Sb2O(SO4)(TeO3) (#2), holes by r2SCAN + spin-orbit coupling => peak thermoelectric power factor per relaxation time at 600 K 11 ×10¹⁰ W/(m K² s), peak thermoelectric power factor per relaxation time at 900 K 13 ×10¹⁰ W/(m K² s)
Aurivillius-phase Bi2W2O9 (#60), conduction-band electrons by r2SCAN + spin-orbit coupling => peak thermoelectric power factor per relaxation time at 300 K 8.3 ×10¹⁰ W/(m K² s), peak thermoelectric power factor per relaxation time at 600 K 16 ×10¹⁰ W/(m K² s), peak thermoelectric power factor per relaxation time at 900 K 26 ×10¹⁰ W/(m K² s)
β-InSe, holes by HSE06 + spin-orbit coupling => peak thermoelectric power factor per relaxation time at 300 K 5.5 ×10¹⁰ W/(m K² s), peak thermoelectric power factor per relaxation time at 900 K 23 ×10¹⁰ W/(m K² s)
Y2Te4O11 (C2/c), holes by HSE06 + spin-orbit coupling => peak thermoelectric power factor per relaxation time at 600 K 12 ×10¹⁰ W/(m K² s)
beta-K2Te2, holes by HSE06 + spin-orbit coupling => peak thermoelectric power factor per relaxation time at 600 K 8.1 ×10¹⁰ W/(m K² s), peak thermoelectric power factor per relaxation time at 900 K 13 ×10¹⁰ W/(m K² s)
Zn3In2S6 (#156), conduction-band electrons by r2SCAN + spin-orbit coupling (remark: The undoped crystal's own electrons and holes change the coefficient by 10 μV/K or more up to 10¹⁸ per cm³ at 600 K and up to 10¹⁹ at 900 K, and the second set's often at heavier doping and lower temperature too. Those values hang on the gap, and on giving electrons and holes the same relaxation time. r2SCAN usually makes a gap too narrow. HSE06 gives these bands a gap of 0.74 eV) => peak thermoelectric power factor per relaxation time at 300 K 4.3 ×10¹⁰ W/(m K² s), peak thermoelectric power factor per relaxation time at 600 K 12 ×10¹⁰ W/(m K² s), peak thermoelectric power factor per relaxation time at 900 K 20 ×10¹⁰ W/(m K² s)
CaTe2O5 (P21/c), holes by HSE06 + spin-orbit coupling => peak thermoelectric power factor per relaxation time at 300 K 6.5 ×10¹⁰ W/(m K² s), peak thermoelectric power factor per relaxation time at 600 K 8.3 ×10¹⁰ W/(m K² s), peak thermoelectric power factor per relaxation time at 900 K 9.3 ×10¹⁰ W/(m K² s)
Ba3Te2Se (#164), holes by r2SCAN + spin-orbit coupling => peak thermoelectric power factor per relaxation time at 300 K for a thermopower magnitude of 100 μV/K or more 5.5 ×10¹⁰ W/(m K² s)